First-principles data

We ran PET-OMat-S (machine-learned potential) on chalcopyrite GaLiTe2 and found that its formation energy is -0.64 eV per atom.
We ran PBE on Sr2CdHg (Fm-3m) and found that its density of states within about 0.4 eV of the Fermi energy is 0.722 states/eV per atom, its direction-averaged ωp is 4.614 eV, its directionally averaged resistivity–mean free path product is 15.59 10⁻¹⁶ Ω m² and its mixing energy relative to SrCd and SrHg in the Pm-3m structure is 3.636 meV atom⁻¹.